Simulation summary

At the DFT (PBEsol) level, C15 Al2Sc (space group Fd-3m) (remark: without LO-TO splitting) shows a highest-frequency Γ mode without LO–TO splitting of 474 cm^-1. At the DFT (PBE) level, NiCoSi (space group P3m1) (cell parameters taken from PtNiSi) shows an average nearest-neighbour interatomic distance of 2.371 Å and an average of the 10 shortest interatomic distances from the Co site of 2.604 Å. According to AM05, Mo3Ti3C4Si2 (space group P3m1) (cell parameters taken from Ti3Ta3C4Si2) has a N(E) within ~0.4 eV of EF of 0.520 states/eV per atom. According to rev-vdW-DF2, PAsO4 (space group Pnma) (-2.4% biaxial strain in the (001) plane) has an electron effective mass m* of 1.12 m₀. At the DFT (PBEsol) level, GeSi3O8 (space group C2/m) ((100) biaxial strain, ε = +0.5%) shows a hole effective mass (harmonic mean over directions) of 1.237 m₀, a strain-induced change in total energy of 0.593 meV/atom and a direction-averaged in-plane stress σip (positive for tension) of 2.659 GPa. According to DFT (LDA), GeSb2Te4 (space group I-4m2) (at 4 GPa) has a lattice parameter along the a axis of 5.852 Å, a lattice parameter c of 11.46 Å, a density of 6.995 g/cm³, an average nearest-neighbour interatomic distance of 2.872 Å and a mean distance between the Te site and its first-shell neighbors of 2.925 Å. Measurements on GeSb2Te4 (stable, layered, R-3m) at ambient pressure find a density of 6.467 g/cm³ (calculated from lattice parameters). According to DFT (r2SCAN), rock salt cadmium(II) telluride (-1.5% [110] uniaxial strain) has a density of 7.112 g/cm³, an average nearest-neighbour interatomic distance of 3.030 Å, a shortest Cd–neighbor distance in the first coordination shell of 3.030 Å, a maximum distance from Cd to its first-shell neighbors of 3.052 Å and an average lateral strain of 0.509 %. Experiment gives unstrained CdTe (F-43m) a density of 5.85 g/cm³ (300 K). At the DFT (PBE) level, GeSi9 (space group I-4m2) (+0.8% [100] uniaxial strain) shows an electron effective mass m* of 0.27 m₀. At the rigid-ion Morse (force field) level, zinc metasilicate (ZnSiO3) (space group Cm) (remark: doubtful: it relaxed to a cell whose proportions differ from the given one's by over 8%) shows a frequency of the lowest Γ-point optical mode (negative values denote imaginary frequencies) of -154.2 cm^-1. At the WC level, Ni2GeSi (space group Pmc2_1) ((001) biaxial strain, ε = +1.5%) shows a volume per atom of 12.8 Å³/atom. According to AM05, Ni2BaAs2 (space group C2/m) has a N(E) within ~0.2 eV of EF of 0.720 states/eV per atom. At the AM05 level, CdYCsSe3 (space group Cmcm) ((010) biaxial strain, ε = +2%) shows a strain-induced change in total energy of 5.332 meV/atom and a direction-averaged in-plane stress σip (positive for tension) of 1.341 GPa. At the MACE-MPA-0 (machine-learned potential) level, Ag6AuPd (space group P4/mmm) ((001) biaxial strain, ε = -0.8%) shows a strain-induced change in total energy of 0.662 meV/atom and a direction-averaged in-plane stress σip (positive for tension) of -0.761 GPa. According to DFT (PBE), AuLi2Sb (space group F-43m) (+2.4% [111] uniaxial strain) has a N(E) within ~0.2 eV of EF of 0.088 states/eV per atom. According to AM05, TiZr5N6 (space group Pmmm) ((001) biaxial strain, ε = -3%) has a N(E) within ~0.4 eV of EF of 0.331 states/eV per atom. At the rigid-ion Morse (force field) level, TiGeO4 (space group P-4m2) (under 8 GPa pressure) shows a volume per atom of 10.4 Å³/atom.